[transition-state theory on HSE06-D3(BJ)//r2SCAN+rVV10] amorphous Si3N4 with 4.3 NH2 and 4.3 NH per nm², tetraisopropoxohafnium adsorbed on a full inhibitor layer of acetylacetone (enol) (bound by Hacac + NH2* → C5H7O2* + NH3; 3.4 per nm²), less one molecule per cell,, 1.16 nm² cell, gas at 10 Pa (remark: not checked against measurements; crowded by its periodic images; one patch of a glass that a learned potential made; the slab has a lower form; with estimated vibrations): log10 of the equilibrium fractional coverage by the intact molecule, ignoring reactions (250 °C) = -7.3
[transition-state theory on rev-vdW-DF2//r2SCAN+rVV10] bare tungsten(110), (cyclopentadienyl)tris(dimethylamido)hafnium adsorbed on a full inhibitor layer of diethyl sulfide (bound by Et2S → C2H5S* + C2H5*; 2.7 per nm²), supercell area 1.48 nm², p_gas = 10 Pa (remark: not checked against measurements; with estimated vibrations): log10 of the equilibrium fractional coverage by the intact molecule, ignoring reactions (250 °C) = -10.0
[transition-state theory on ωB97M-V//r2SCAN+rVV10] a-Ta2O5 with a surface OH coverage of 4.7 per nm², dimethylbis(methylcyclopentadienyl)hafnium adsorbed, supercell area 1.27 nm², p_gas = 10 Pa (remark: not checked against measurements; one patch of a glass that a learned potential made; the slab has a lower form): log10 of the equilibrium fractional coverage by the intact molecule, ignoring reactions (250 °C) = -0.8
[transition-state theory on rev-vdW-DF2//r2SCAN+rVV10] clean (100) surface of TiN, tricarbonyl(trimethylenemethane)ruthenium adsorbed on a full inhibitor layer of N,N-dimethylaniline (bound by PhNMe2 → C8H10N* + ½ H2; 2.2 per nm²), supercell area 1.78 nm², p_gas = 10 Pa (remark: not checked against measurements; its electronic state is in doubt; with estimated vibrations): log10 of the equilibrium fractional coverage by the intact molecule, ignoring reactions (250 °C) = -9.8
[transition-state theory on HSE06-D3(BJ)//r2SCAN+rVV10] methylated amorphous SiO2 with 2.8 Si-CH3/nm² and 1.4 OH/nm² (model of SiOCH), bis(ethylcyclopentadienyl)ruthenium adsorbed on a full inhibitor layer of HCOOH (bound by HCOOH + OH* → CHO2* + H2O; 1.4 per nm²), less one molecule per cell,, supercell area 1.45 nm², p_gas = 10 Pa (remark: not checked against measurements; one patch of a glass that a learned potential made; the slab may have a lower form; with estimated vibrations): log10 of the equilibrium fractional coverage by the intact molecule, ignoring reactions (250 °C) = -7.8
[transition-state theory on optB88-vdW//r2SCAN+rVV10] bare copper(111), pivalic acid adsorbed, supercell area 0.88 nm², p_gas = 10 Pa (remark: not checked against measurements): log10 of the equilibrium fractional coverage by the intact molecule, ignoring reactions (250 °C) = -6.5
[transition-state theory on r2SCAN+rVV10] amorphous Al2O3 with 7.2 OH per nm², W(CO)6 adsorbed, 1.11 nm² cell, gas at 10 Pa (remark: not checked against measurements; includes a surface proton's move; one patch of a glass that a learned potential made; the slab has a lower form): log10 of the equilibrium fractional coverage by the intact molecule, ignoring reactions (250 °C) = -6.5
[transition-state theory on r2SCAN+rVV10] bare Ru(0001), phenylphosphonic acid adsorbed, 1.01 nm² cell, gas at 10 Pa: log10 of the equilibrium fractional coverage by the intact molecule, ignoring reactions (250 °C) = 0.0
[transition-state theory on r2SCAN+rVV10] Cu2O(100) with 5.6×10¹⁴ cm⁻² bridging OH (copper native oxide model), tricarbonyl(trimethylenemethane)ruthenium adsorbed on a full inhibitor layer of bis(dimethylamino)dimethylsilane (bound by SiMe2(NMe2)2 + H* → SiC4H12N* + C2H7N; 1.4 per nm²), less one molecule per cell,, supercell area 1.43 nm², p_gas = 10 Pa (remark: not checked against measurements; with estimated vibrations): log10 of the equilibrium fractional coverage by the intact molecule, ignoring reactions (250 °C) = -7.0
[transition-state theory on rev-vdW-DF2//r2SCAN+rVV10] bare molybdenum(110), bis(ethylcyclopentadienyl)ruthenium adsorbed on a full inhibitor layer of butanethiol (bound by BuSH → C4H9S* + ½ H2; 5.9 per nm²), less one molecule per cell,, supercell area 1.54 nm², p_gas = 10 Pa (remark: not checked against measurements; with estimated vibrations): log10 of the equilibrium fractional coverage by the intact molecule, ignoring reactions (250 °C) = -9.2
[transition-state theory on rev-vdW-DF2//r2SCAN+rVV10] amorphous WO3 surface bearing 4.1 OH groups per square nanometer, a model of the native oxide on W metal, HfCl4 adsorbed on a full inhibitor layer of bis(dimethylamino)dimethylsilane (bound by SiMe2(NMe2)2 + 2 H* → SiC4H13N* + C2H7N; 2.0 per nm²), supercell area 1.46 nm², p_gas = 10 Pa (remark: not checked against measurements; one patch of a glass that a learned potential made; other bonds change too; with estimated vibrations): log10 of the equilibrium fractional coverage by the intact molecule, ignoring reactions (250 °C) = -3.1
[transition-state theory on optB88-vdW//r2SCAN+rVV10] a-HfO2 with a surface OH coverage of 6.7 per nm², CF3C2H4SH adsorbed, supercell area 1.19 nm², p_gas = 10 Pa (remark: not checked against measurements; one patch of a glass that a learned potential made): log10 of the equilibrium fractional coverage by the intact molecule, ignoring reactions (250 °C) = -4.1
[transition-state theory on HSE06-D3(BJ)//r2SCAN+rVV10] a-TiO2 with a surface OH coverage of 4.1 per nm², ethanol adsorbed, supercell area 1.46 nm², p_gas = 10 Pa (remark: not checked against measurements; one patch of a glass that a learned potential made): log10 of the equilibrium fractional coverage by the intact molecule, ignoring reactions (250 °C) = -2.8
[transition-state theory on optB88-vdW//r2SCAN+rVV10] bare CoSi2(111) with the surface stacking sequence Si/Co/Si, H2 adsorbed, supercell area 1.10 nm², p_gas = 10 Pa (remark: not checked against measurements): log10 of the equilibrium fractional coverage by the intact molecule, ignoring reactions (250 °C) = -5.8